DFT results

crystal & symmetry & functional & lowest optical phonon at the zone centre (negative if imaginary) [cm⁻¹] & mean lattice thermal conductivity at 300 K [W/(m K)] & lattice thermal conductivity across the c axis at 300 K [W/(m K)] & mean lattice thermal conductivity at 300 K with a single isotope of each element [W/(m K)] \\
\hline
O3-NaRhO2 & R-3m & PBEsol & 175.2 & 36.85 & 51.25 & 36.90 \\